DFT results

Hf<sub>2</sub>Se<sub>3</sub>S, freestanding sheet by GGA-PBE → mixing enthalpy ΔH<sub>mix</sub> with respect to HfS<sub>2</sub> and HfSe<sub>2</sub> in the same 2D structure 0.267 meV atom⁻¹